beta-silicon nitride, Ti–Si defect pair (Ti_Si–Si_N), Cs-symmetric defect, net charge +3
functional: PBEsol at r2SCAN's lattice
interatomic distance d_Si–N from the defect Si, averaged over 3 adjacent N atoms: 1.716 Å